At the LAK on r²SCAN geometries level, an O atom (of a hydroxyl; neighbours Zn at 2.05 Å (which has 4 O), In at 2.12 Å (5 O); H at 0.967 Å; 0.97 Å from the defect) at interstitial H (charge +1; as a hydroxyl; nearest metals In at 2.5 Å, Zn at 2.6 Å, Zn at 2.8 Å, Ga at 2.9 Å and Zn at 3.2 Å) in low-density amorphous structure of InGaZnO4 at 5.53 grams per cubic centimetre (remark: such values missed their lab check; a learned potential made the glass) shows a ¹⁷O quadrupole coupling constant (C_Q) of -6.50 MHz and an EFG asymmetry parameter η of 0.45.